First-principles data

According to r2SCAN, an O atom (bonded to 2 Ga; to 2 Ga and 1 Zn without the defect; 3.59 Å from the defect) at an O vacancy (charge 0; the missing O was bonded to 2 Ga and 1 Zn; nearest metals Ga at 1.4 Å, Ga at 1.6 Å, Zn at 2.3 Å, Ga at 2.8 Å and Ga at 3.2 Å) in Ga-Zn-O in the amorphous phase (Ga:Zn at. ratio 5:1) (remark: not checked against measurements; a learned potential made the glass; with the core hole its sign may differ) has an initial-state O 1s binding-energy shift (relative to its element's mean in the defect-free film) of -0.57 eV and an initial-state O 1s binding-energy shift (relative to the same atom without the defect) of -0.06 eV. According to r2SCAN+rVV10, the Al(111)/w-Al0.86B0.14N(0001)/Al(111) capacitor in short circuit (8 cation layers, ordered zigzag chains of the minority cation, mismatch taken up by straining the fcc Al, abrupt interfaces, no domain walls) (remark: not checked against measurements) has a lower principal strain of the electrode to fit the film (positive if tensile) of -5.2 % and a higher principal strain of the electrode to fit the film (positive if tensile) of -4.9 %. At the optB88-vdW//rev-vdW-DF2 level, the reaction H2* → 2 H* on Al/Cu-terminated θ-CuAl2(101) (remark: not checked against measurements) shows a reaction energy (each species adsorbed separately) of -0.41 eV. According to LAK on r2SCAN geometries, a Ga atom (bonded to 4 O; 2.66 Å from the defect) at an O vacancy (charge +2; the missing O was bonded to 1 In and 2 Ga; nearest metals In at 1.9 Å, Ga at 2.0 Å, Ga at 2.6 Å, Ga at 2.7 Å and In at 3.3 Å) in In-Ga-O in the amorphous phase (In:Ga at. ratio 1:5) (remark: such values missed their lab check; a learned potential made the glass; includes a lasting rearrangement of the glass) has a quadrupole coupling C_Q of ⁷¹Ga of 11.6 MHz. At the transition-state theory on CCSD(T)//PBE0-D3(BJ) level, the gas-phase reaction GaMe2(NiPr2) → GaHMe2 + iPrN=CMe2 (remark: not checked against measurements) shows a log10 of the high-pressure rate constant in s⁻¹ (200 °C) of -2.4, a log10 of the high-pressure rate constant in s⁻¹ (300 °C) of 0.4 and a log10 of the high-pressure rate constant in s⁻¹ (400 °C) of 2.4. At the PBEsol on HSE06 geometries level, a rhodium dopant on a hafnium site in ZrHfO4 [#7] (polar orthorhombic phase, Hf and Zr in alternate (001) planes, charge 0, spin 1/2, about C1 symmetry, nucleus: O with 1 Rh at 1.94 Å and 2 Zr at 2.06 to 2.21 Å, 1.94 Å from the atom with the most spin) shows an isotropic ¹⁷O hyperfine coupling a of -12.1 MHz, an axial ¹⁷O hyperfine coupling b (A∥ = a + 2b) of -13.8 MHz, a quadrupole coupling eQVzz/h of ¹⁷O of -6.15 MHz and a net spin on the atom (in its Voronoi cell) of 0.080 electrons. At the LAK with a full core hole on r2SCAN geometries level, an O atom (neighbours In at 2.10 Å (which has 5 O), In at 2.13 Å (5 O), In at 2.22 Å (6 O), In at 2.31 Å (6 O)) in amorphous In-Ga-Zn oxide (In:Ga:Zn = 2:3:1) (defect-free, quenched sample 2, 1 eV broadening, energy scale calibrated to ZnO's measured peak) (remark: not checked against measurements; a learned potential made the glass) shows a peak cross-section of the O K-edge absorption (1st of 3 peaks) of 1.03 Mb, a peak cross-section of the O K-edge absorption (2nd of 3 peaks) of 0.88 Mb and a peak cross-section of the O K-edge absorption (3rd of 3 peaks) of 0.38 Mb. According to r2SCAN+rVV10 on r2SCAN geometries, an extra W atom in FSG dielectric (SiOF) (7% F) (q = +1, E_F = E_g/2 above the VBM, average of the lowest-energy sites of all cells) (remark: not checked against measurements; the glass is a bond-switching model) has a solution energy (against bulk W) of 6.09 eV and a solution energy (against a free W atom) of -2.27 eV. At the PBEsol ΔSCF on r2SCAN+rVV10 geometries level, a surface Cu atom (bonded to 8 Cu, and to N of the adsorbate; 0.1 Å above the adsorbate-free surface's top heavy atom; one of 2 alike) beside intact adsorbed NH2 on pristine Cu(100) (adsorbed at a surface density of 0.99 × 10¹⁴ per cm²) shows a core-level Cu 2p3/2 binding energy (from the Fermi level, calibrated to one measured line) of 932.41 eV and a core-level Cu 2p3/2 binding-energy shift (relative to the substrate's own line) of -0.40 eV. At the HSE06 ΔSCF on r2SCAN+rVV10 geometries level, an O atom (bonded to H and C, and to La of the surface; donating an H bond to O) of intact adsorbed hexafluoroacetylacetone (enol) on hydroxylated hexagonal La2O3(0001), with 10.0 OH per nm² (coverage 0.83 per nm²) (remark: its lab check passed, but had no case like this; one of several forms of this termination; the surface is metastable, as it has a lower form; a bond of the surface opens; a little less sure, as it converged slowly) shows a core-level O 1s binding energy (from the vacuum level of the adsorbate-free surface, calibrated to one measured line) of 536.24 eV. According to HSE06 on r2SCAN geometries, an O atom (bonded to 2 In and 2 Zn; 3.57 Å from the defect) at interstitial H (charge -1; as a hydroxyl; nearest metals Ga at 2.4 Å, Zn at 2.5 Å, In at 2.6 Å, In at 2.8 Å and In at 2.9 Å) in amorphous multicomponent oxide with In, Ga and Zn cations in a mole ratio of 3:1:1 (remark: such values missed their lab check; a learned potential made the glass; it may ionize in a larger cell; metals trap two of the electrons, and in HSE06 such forms are almost never as stable as charge +1; includes a lasting rearrangement of the glass) has a quadrupole coupling C_Q of ¹⁷O of -1.77 MHz. At the HSE06 on r2SCAN geometries level, In2O3 (Ia-3) with P on 3.12% of the In sites (9.5×10²⁰ cm⁻³) (periodic array of neutral dopants, site beside 6 O, at the undoped r2SCAN lattice, site symmetry 2, no spin-orbit coupling) (remark: this method missed its lab check) shows a calculated change in the band gap (undoped host with as many electrons in jellium) of -0.215 eV, a rise of the absorption edge (undoped host with as many electrons in jellium) of 1.595 eV, an optical effective mass (undoped host with as many electrons in jellium) of 0.426 m_e and a unscreened plasma energy (undoped host with as many electrons in jellium) of 2.48 eV. At the r2SCAN+rVV10 level, the reaction Si-O + NH3 → Si-NH2 + H-O of one molecule with one Si-O bond in amorphous-phase ZrSiO4 (one representative 1.64 Å bond, the attacked silicon having 4 O neighbours and the leaving O having 1 Si and 2 Zr neighbours at 113° and 132° from the bond, pre-reaction complex) (remark: a learned potential made the glass; other bonds change too) shows a Bader charge of the attacked Si of 3.22 e, a Bader charge of the leaving O of -1.52 e, a Bader charge of the molecule's N of -1.29 e and a Bader charge of the transferred H of 0.47 e. According to DD-r2SCAN, Nb on Hf's site next to Si on Hf's site in monoclinic HfO2 [P21/c] (net spin 1 μB at charge 0 and 2 μB at charge -1, in a metastable form at charge -1) has a mass-weighted displacement ΔQ between the charge states (0/-1) of 1.51 amu^½ Å and a largest displacement of an atom between the charge states (0/-1) of 0.14 Å. At the HSE06 on r2SCAN+rVV10 geometries level, wz-AlN:Mg,Ti with 16.7% Mg and 16.7% Ti as percentages of all cation sites (film orientation (0001), +1% biaxial strain, single quasi-random Al32Mg8Ti8N48 supercell, lowest unconstrained path located for switching 48 formula units) shows a calculated band gap (at the transition state) of 2.86 eV. At the PBEsol level, an adsorbed W monomer on Rh(111) stretched biaxially by 3% (remark: the same calculation in r2SCAN+rVV10 missed its lab check on metal adatoms) shows an adsorption energy from the free atom (negative if bound) of -7.664 eV. According to HSE06, substitutional indium next to the chromium interstitial in diamond cubic Si [#227] (charge +1, spin 2, about Cs symmetry, nucleus: Si with 4 Si at 2.33 to 2.41 Å and 1 Cr at 2.56 Å, 2.56 Å from the atom with the most spin) has a net spin on the atom (in its Voronoi cell) of 0.050 electrons, a net s spin on the atom (in its PAW sphere) of -0.004 electrons, a net p spin on the atom (in its PAW sphere) of 0.004 electrons and a net d spin on the atom (in its PAW sphere) of 0.008 electrons. According to PBEsol (partly with r2SCAN force constants) + T-matrix and Boltzmann transport, Al on Zn's site in ZnInGaO4 [R3m] (ordered model, charge +1, no free-carrier scattering, 1e20 defects/cm³) (remark: the same calculation in r2SCAN missed its lab check on dopants that give free carriers; the defect's scattering is probably a little low; the real, disordered material conducts heat much less well) has a mean phonon-defect scattering rate from the force-constant change alone (0.5 THz) of 0.0094 ns⁻¹, a mean phonon-defect scattering rate from the force-constant change alone (1 THz) of 0.17 ns⁻¹ and a mean phonon-defect scattering rate from the force-constant change alone (1.5 THz) of 1.3 ns⁻¹. At the HSE06 ΔSCF on r2SCAN geometries level, Zr on Sc's site in cubic Sc2O3 [Ia-3] (charge +1, on the Sc site with 6 O at 2.08 to 2.16 Å, atom: Sc with 6 O at 2.08 to 2.16 Å, 3.3 Å from the defect) (remark: such values missed their lab check, which had only other elements) shows a core-level Sc 2p binding-energy shift (relative to the same site in the perfect crystal) of 0.32 eV and a core-level Sc 2p binding-energy shift (relative to the mean over Sc's sites in the perfect crystal) of 0.41 eV. According to r2SCAN+rVV10//rev-vdW-DF2, the reaction AlH3(N(CH3)3)* → AlH3* + N(CH3)3* on Al/Ni-terminated NiAl(110) precovered with 1.2 iPr-amd per nm² (1.64 nm² cell, iPr-amd: N,N'-diisopropylacetamidinate) (remark: the same calculation in rev-vdW-DF2 missed its lab check on clean surfaces' barriers; only an estimate, as no saddle converged) has an activation barrier from the adsorbed reactant of 0.87 eV and an energy of the transition state relative to the gas-phase reactant of -1.06 eV. At the HSE06 level, C on Al's site next to La on Al's site in α-Al2O3 [R-3c] (in its lowest form at each charge) (remark: not checked against measurements) shows a change in formation energy at a hydrostatic volume change of -1.5% (charge +1, Fermi level at the valence band top) of 481 meV, a change in formation energy at a hydrostatic volume change of +1.5% (charge +1, Fermi level at the valence band top) of -484 meV, a change in formation energy at -2% biaxial strain in the (001) plane (charge +1, Fermi level at the valence band top) of 1025 meV, a change in formation energy at +2% biaxial strain in the (001) plane (charge +1, Fermi level at the valence band top) of -830 meV, a change in formation energy at -1% strain under uniaxial stress along [100] in the most favourable orientation (charge +1, Fermi level at the valence band top) of 148 meV and a change in formation energy at +1% strain under uniaxial stress along [100] in the most favourable orientation (charge +1, Fermi level at the valence band top) of -183 meV. At the r2SCAN on HSE06 geometries level, a nitrogen dopant on an oxygen site next to a zinc dopant on a gallium site in monoclinic Ga2O3 (charge +3, spin 1/2, on the Ga site with 4 O at a mean 1.84 Å and the O site with 3 Ga at a mean 1.91 Å, about Cs symmetry, nucleus: Ga with 6 O at 1.86 to 2.25 Å, 2.62 Å from the atom with the most spin) (remark: the sign means little, as η is near 1) shows a quadrupole coupling eQVzz/h of ⁶⁹Ga of -34.0 MHz. At the RPBE//rev-vdW-DF2 level, the reaction Al(CH3)3* → Al(CH3)2* + CH3* on Al-terminated γ-TiAl(110) precovered with 8.8 CH3 per nm² (simulation cell of 1.37 nm² in the surface plane) (remark: the layer has a lower arrangement that the search missed; the saddle has no imaginary mode on a rigid slab; the surface itself rearranges; the layer rearranges into a higher form than its reference, and a lower one may exist; the search may have missed a lower arrangement of the layer; may include a further rebuilding of the surface; the layer is metastable) shows an energy of the transition state relative to the gas-phase reactant of 4.04 eV. According to HSE06, a boron dopant on a gallium site next to an iron dopant on a gallium site in wurtzite GaN [#186] (charge -1, spin 2, about C1 symmetry, nucleus: B with 4 N at 1.59 to 1.70 Å, part of the defect, 3.13 Å from the atom with the most spin) has a quadrupole coupling eQVzz/h of ¹¹B of -0.71 MHz, a field-gradient asymmetry η of 0.32 and a net spin on the atom (in its Voronoi cell) of 0.004 electrons. At the HSE06 level, a zirconium dopant on a silicon site next to the oxygen self-interstitial in α-quartz SiO2 [#154] (lowest-energy structure taken separately for each charge) (remark: depends on the cell's size; not checked against measurements) shows a change in formation energy at a hydrostatic volume change of -1.5% (charge -2, Fermi level at the valence band top) of 138 meV, a change in formation energy at a hydrostatic volume change of +1.5% (charge -2, Fermi level at the valence band top) of -148 meV, a change in formation energy at -2% biaxial strain in the (001) plane (charge -2, Fermi level at the valence band top) of 347 meV, a change in formation energy at -1% strain under uniaxial stress along [100] in the most favourable orientation (charge -2, Fermi level at the valence band top) of 0 meV and a change in formation energy at +1% strain under uniaxial stress along [100] in the most favourable orientation (charge -2, Fermi level at the valence band top) of -168 meV. According to rev-vdW-DF2, the reaction Ir(CH2CHCH2)3* → Ir(CH2CHCH2)2(CH2CHCH)* + H* on Ir(100) (remark: this method puts whole depositions too far uphill) has a reaction energy (each species adsorbed separately) of -3.83 eV. At the RPBE ΔSCF on r2SCAN+rVV10 geometries level, an F atom (bonded to Al of the surface; one of 2 alike) of reacted hexafluorobutadiene (split into 2 × F (on Al) and C4F4 (on Al)) on pristine Al(111) (adsorbed at a surface density of 0.91 × 10¹⁴ per cm²) (remark: its lab check passed, but had no case like this; other products may be lower) shows a core-level F 1s binding energy (from the Fermi level, calibrated to one measured line) of 683.62 eV. At the HISS level, H at an interstitial site near the interface between (001)-oriented silicon and its SiO2 overlayer in model 2 (d = 1.1 Å into Si from interface 1, 2-fold Si coordination for q = +1, 1-fold for q = -1) (remark: one site in one model; a metastable level in HSE06; includes a wider rearrangement of the stack; its depth differs with its charge; the same calculation in HSE06 missed its lab check) shows a transition level above valence band of Si (0/-1) of 1.01 eV. At the harmonic transition-state theory on RPBE//rev-vdW-DF2 level, CH2CCH* → CH2CC* + H* on η2-CuAl(001) (Al/Cu-terminated, axis convention b < c < a) shows a log10 of the forward rate constant in s⁻¹ (200 °C) of 0.7, a log10 of the forward rate constant in s⁻¹ (300 °C) of 2.9, a log10 of the forward rate constant in s⁻¹ (400 °C) of 4.5 and a log10 of the backward rate constant in s⁻¹ (300 °C, per site at unit coverages) of 7.4. At the harmonic transition-state theory on optB88-vdW//rev-vdW-DF2 level, O transfer to the surface (WOF4* → WF4* + O*) on the Si-terminated (112) slab of tetragonal WSi2 with a preadsorbed W layer of 18.5 atoms nm⁻² (simulation cell of 1.24 nm² in the surface plane) (remark: the same calculation in rev-vdW-DF2 missed its lab check on clean surfaces' barriers; an adsorbed state may be short-lived; it may split as it lands; the barrier may be too high, as the path starts above the reactants' lowest state; the surface itself rearranges; the layer is metastable; may be too fast, as any rise to the separated fragments isn't counted; further bonds break past the saddle) shows a log10 of the forward rate constant in s⁻¹ (200 °C) of 3.4, a log10 of the forward rate constant in s⁻¹ (300 °C) of 5.1 and a log10 of the forward rate constant in s⁻¹ (400 °C) of 6.2. At the rev-vdW-DF2 level, Si2Cl6 decomposition (Si2Cl6* → 2 SiCl3*) on Si-terminated tetragonal MoSi2(112) predosed with 9.7 O per nm² (simulation cell of 1.24 nm² in the surface plane) (remark: this method missed its lab check on clean surfaces' barriers; the surface itself rearranges; counts from the reactant's rearranged layer; the top may be too high, as its layer is in a higher form than the reactant's; the search may have missed a lower arrangement of the layer; may include a further rebuilding of the surface; a lower path may have been missed; only an estimate, as no saddle converged) shows an energy of the transition state relative to the gas-phase reactant of 1.38 eV. According to PBEsol, orthorhombic Si2N2O [#36] (sinoite-type structure with c < b < a, uniaxial tensile loading along [001], all other stress components relaxed to zero) (remark: the same calculation in r2SCAN missed its lab check) has an ideal tensile strength (first peak of the true stress) of 46.6 GPa.